Simulation summary

Formula; Case; Theory; Remark; Defect-induced Δ(E_band − EF) in cation plane 7 [eV]; Defect-induced Δ(E_band − EF) in cation plane 8 [eV]
wurtzite-phase Al₀.₆₇Sc₀.₃₃N(0001) layer between two platinum (111) contacts held at the same potential; 8 cation planes thick, ordered alloy with zigzag chains of the rarer cation, fcc Pt strained to fit the film, abrupt single-domain model, polarized from bottom to top, with one added N atom in the layer of cation plane 4 from the bottom, one per 55 Å², neutral cell, planes counted from the interface that the polarization points away from; r2SCAN+rVV10; not checked against measurements; 0.12; 0.05